First-principles data

hawleyite (cadmium sulphide) | r²SCAN+rVV10 | bulk modulus B0: 63 GPa; vs experimental value: CdS (wurtzite, P63mc): bulk modulus = 62 GPa (298 K)
cubic BaHfO6SrZr [F-43m, No. 216], (211) face | DFT-r2SCAN | γ_surf: 1.5 J/m^2
tetragonal Cd2CuGaTe4 [I-4, No. 82] | r²SCAN+rVV10 | formation energy per atom: -0.4 eV per atom
cubic As6Mg4Rh7 [Im-3m, No. 229] | r²SCAN, from the optical spectrum | Drude plasma energy ħω_p: 2.57 eV
rhombohedral CaO2V [R-3m, No. 166] | DFT-HSE06 | phonon mean-free-path at a normalised accumulated thermal conductivity of 0.5 at 300 K (Peierls–Boltzmann equation, HSE06): 47.3 nm | relative weight of the four-phonon channel in the scattering of phonons that carry heat, from HSE06-based Boltzmann transport at 300 K: 5.5 % | ΔκL/κL from natural to isotopically pure composition (HSE06, 300 K): 2.29 %
orthorhombic Mg2N3Ta [Cmc21, No. 36] | DFT-r2SCAN | net magnetic moment μ: 0.0 Bohr magnetons per atom
tetragonal Bi3La4Te [I4/mmm, No. 139], (100) face | DFT-PBEsol | γ_surf: 0.5 J/m^2
orthorhombic O6Pt3Zn [Cmmm, No. 65] | r²SCAN+rVV10 | r2SCAN-BTE κl ∥ a at 300 K: 24.43 W m⁻¹ K⁻¹ | lattice contribution to the thermal conductivity along b at 300 K (Boltzmann transport, r2SCAN meta-GGA): 18.25 W m⁻¹ K⁻¹ | c-axis phonon thermal conductivity κph at T = 300 K (Boltzmann transport equation, r²SCAN meta-GGA): 31.38 W m⁻¹ K⁻¹ | phonon mean free path at 50% cumulative lattice thermal conductivity at 300 K (BTE, r2SCAN): 129.5 nm | κL (avg., isotopically pure, 300 K, r2SCAN-BTE): 25.10 W m⁻¹ K⁻¹ | four-phonon contribution to the total scattering rate of heat-carrying phonons at 300 K (BTE, r2SCAN): 10.3 %
monoclinic Co8Pt3 [C2/m, No. 12] | r²SCAN+rVV10 | intermediate principal plasma energy normalized to the largest: 0.94 | solar absorptance of a flat surface: 30 % | visible light transmittance of a film 10 nm thick: 18 % | plasmonic FOM (−Re ε/Im ε) at 633 nm: 0.41 | optical reflectance for 633 nm light: 65 % | polarization contrast in reflectance at 633 nm: 1 points
rhombohedral O12ReSc6 [R-3, No. 148] | DFT-HSE06 | theoretical minimum direct band gap: 1.77 eV | theoretical electronic band gap Eg with SOC included: 1.68 eV
Hg3CdTe4 [P-43m], temperature: 300 | Boltzmann equation in PBEsol | mean relative phonon linewidth at 300 K (BTE, PBEsol): 3.90 % | ratio of off-diagonal to total phonon thermal conductivity at 300 K in a PBEsol BTE calculation: 5.84 %
monoclinic BiF20Sb3 [C2, No. 5] | r²SCAN+D4 | mass density: 4.80 g/cm³ | energy relative to competing phases: -3 meV/atom
trigonal N4Nd2Pr3 [P-3m1, No. 164], (01-14) face | DFT-r2SCAN | γ_surf: 0.8 J/m^2
Ti6BN3 [P21/m] | time-dependent r²SCAN | main peak position of the TDDFT energy-loss function: 21.7 eV
tetragonal AlO6Ta2 [P42/mnm, No. 136] | DFT-HSE06 | theoretical minimum direct band gap: 1.54 eV | theoretical electronic band gap Eg with SOC included: 1.44 eV
orthorhombic ZnSiN2 [Pna21], (320) surface | r²SCAN+rVV10 (remark: may be polar) | γ_surf: 2.6 J/m^2